Calculated properties

| compound | symmetry | method | colour CIELAB (L*) | colour CIELAB (a*) | colour CIELAB (b*) | colour CIELAB (C*) |
|---|---|---|---|---|---|---|
| MgTiIrIn | P4mm | r2SCAN | 78 | 1 | -2 | 2 |